At the r2SCAN meta-GGA level, rhombohedral HfPd₁₂Cu₆ (space group R-3) shows a plasma frequency of 3.44 eV, a rms Fermi velocity of 4.03 ×10⁵ m/s, a resistivity times mean free path of 19.8 ×10⁻¹⁶ Ω m², a lowest plasma frequency of 2.84 eV, a highest plasma frequency of 4.40 eV and a resistivity times mean free path along best axis of 12.5 ×10⁻¹⁶ Ω m².

According to r2SCAN meta-GGA, tetragonal Hf₂TiRh (space group P4/mmm) has a plasma frequency of 3.50 eV, a rms Fermi velocity of 4.29 ×10⁵ m/s, a resistivity times mean free path of 18.9 ×10⁻¹⁶ Ω m², a lowest plasma frequency of 3.10 eV, a highest plasma frequency of 4.18 eV and a resistivity times mean free path along best axis of 15.1 ×10⁻¹⁶ Ω m².